{"formula": "CsRb₃Se₂", "sg": "P-4m2, tetragonal", "xc": "PBEsol", "lowest zone-center optical phonon frequency (negative if imaginary) [cm⁻¹]": 43.73, "average electronic part of the relative permittivity": 3.485, "isotropically averaged refractive index n(λ → ∞)": 1.867}